Simulation summary

## Cd7HgSe8 (No. 156)
PET-MAD-S 1.6 (machine-learned potential) results
bulk modulus: 48 GPa

## Hf2ZrLiN (No. 123)
PET-OMat-S (machine-learned potential) results
bulk modulus: 126 GPa

## Sr3PbS4 (P4/mmm)
SevenNet-0 (machine-learned potential) results
bulk modulus: 49 GPa

## MnAl2Pd9 (No. 164)
GGA-PBEsol results
bulk modulus: 187 GPa

## BaCdCuAs2 (No. 119)
HSE results
bulk modulus: 53 GPa

## RbSrBiBr6 (P312)
CAM-B3LYP results
bulk modulus: 10 GPa

## TiSi2C3 (P3m1)
GGA-PBEsol results
bulk modulus: 200 GPa

## Ba9Te2Se (No. 12)
r²SCAN results
bulk modulus: 13 GPa

## LaPtAsO6 (No. 149)
MACE-MPA-0 (machine-learned potential) results
bulk modulus: 144 GPa

## Au2CuIn (No. 139)
PET-OMat-S (machine-learned potential) results
bulk modulus: 105 GPa

## BaCuSn3 (No. 107)
AM05 results
bulk modulus: 54 GPa

## BaY3Al8 (No. 156)
GGA-PBEsol results
bulk modulus: 70 GPa

## V2ZrTiN4 (No. 65)
GGA-PBEsol results
remark: not the ground state; doubtful
bulk modulus: 302 GPa

## ScAlF6 (No. 225)
GGA-PBEsol results
bulk modulus: 111 GPa

## Al5N2PSbAs (No. 8)
r²SCAN results
remark: doubtful: it relaxed to a cell whose proportions differ from the given one's by over 8%
bulk modulus: 76 GPa

## Ag2ZnSiS4 (I-4)
PET-OMat-S (machine-learned potential) results
bulk modulus: 61 GPa

## Cs2Al2As2S (No. 12)
PET-OMAD-S (machine-learned potential) results
bulk modulus: 26 GPa

## LuTeH (P-6m2)
GGA-PBEsol results
bulk modulus: 80 GPa

## MgCu2In (No. 225)
GGA-PBEsol results
bulk modulus: 94 GPa

## WAlC2 (No. 156)
GGA-PBEsol results
bulk modulus: 190 GPa

## LaPtZn (No. 194)
HSE results
bulk modulus: 86 GPa

## TiPdNiIn (F-43m)
GGA-PBEsol results
bulk modulus: 163 GPa

## MgRh2In (No. 123)
PET-OMat-S (machine-learned potential) results
bulk modulus: 135 GPa

## Ta2TiCN2 (No. 40)
SevenNet-l3i5 (machine-learned potential) results
bulk modulus: 256 GPa

## defect chalcopyrite ZnAl2Se4
PET-OMAD-S (machine-learned potential) results
bulk modulus: 41 GPa
experiment: bulk modulus 43.7 GPa (defect chalcopyrite, second-order Birch-Murnaghan fit, high-pressure X-ray diffraction)

## CrFeCoSn (No. 216)
PET-OMat-S (machine-learned potential) results
bulk modulus: 138 GPa

## MoRu2Ag (No. 123)
MACE-MPA-0 (machine-learned potential) results
bulk modulus: 166 GPa

## Ag2SbS3 (Imm2)
MACE-MPA-0 (machine-learned potential) results
bulk modulus: 36 GPa

## InGaAl3Sb5 (No. 160)
PET-MAD-S 1.6 (machine-learned potential) results
bulk modulus: 48 GPa

## Li2InAlSe2S2 (No. 5)
GGA-PBEsol results
bulk modulus: 40 GPa

## Mo6PtIr (No. 200)
GGA-PBEsol results
bulk modulus: 297 GPa

## ZrCu6Al (No. 123)
MACE-MPA-0 (machine-learned potential) results
bulk modulus: 130 GPa